First-principles data

formula  symmetry  system  functional  remark  result  lab value
GeSi2O6  #5  using the TiSi2O6 cell parameters  DFT (PBEsol)  -  low-frequency dielectric constant 5.0  -
Ga6Se7  #11  -  DFT (PBEsol)  -  cell volume per atom 21.1 A^3/atom  -
NaAlS2  #141  -  DFT (LDA)  without LO-TO splitting  highest Γ-point phonon frequency 475 cm-1  -
h-boron nitride  #194  under biaxial strain of +3% in the (0001) plane  vdW-DF  -  electron effective mass m* 0.54 m₀  -
HT-clinoenstatite magnesium metasilicate  -  -  HSE06@PBE  -  calculated Eg^dir 6.489 eV  MgSiO3 (enstatite, Pbca): band gap 8.8 eV (300 K, normal-incidence specular reflectance)
gallium monosulfide (GaS)  -  two-dimensional (2D) nanosheet  PBE+D3  -  orientationally averaged effective hole mass (harmonic average) 2.664 m₀  -
Ta3V  #65  using the Ta3Nb cell parameters  DFT (PBE)  -  average DOS within approximately ±0.2 eV of the Fermi level 1.559 states/eV per atom; average electron speed at the Fermi level 3.627 10⁵ m/s  -
ScB3N4  #187  using the AlB3N4 cell parameters  DFT (LDA)  -  average DOS within approximately ±0.2 eV of the Fermi level 0.145 states/eV per atom  -
TaO2F  P42/mmc  -2.4% biaxial strain in the (100) plane  DFT (PBEsol)  -  c-axis length 7.534 Å; crystal density 6.707 g cm⁻³; mean nearest-neighbour distance 1.918 Å; minimum first-shell distance around Ta 1.882 Å; longest Ta–X distance (X = first-shell neighbor) 1.979 Å; relative change in the (100) interplanar spacing 0.306 %  -
titanium monoaluminide (TiAl)  #187  under biaxial strain of -1% in the (0001) plane  DFT (PBEsol)  -  cell volume per atom 16.0 A^3/atom  -
FePt2Pd  #47  -  DFT (r2SCAN)  -  average DOS within approximately ±0.2 eV of the Fermi level 0.633 states/eV per atom; average electron speed at the Fermi level 4.885 10⁵ m/s; spin polarization ratio near the Fermi energy -32.22 %; maximum local spin moment 3.517 μ_B  -
ordered Ba0.5Ca0.5Al3.5Ga0.5  #3  under biaxial strain of +2% in the (010) plane  DFT (PBE)  -  E_strained − E_unstrained 4.961 meV/atom; direction-averaged in-plane stress σip (positive for tension) 1.821 GPa  -